[Meep, on r²SCAN+U with the gap of HSE06] monoclinic Ni4SrO8 (space group C2/m, #12), gap: HSE06, wavelength: 328, period: 90, width: 27, height: 135: 328 nm extinction ratio as a wire-grid polarizer = 10.9 dB, wire grid polarizer transmission (328 nm) = 80 %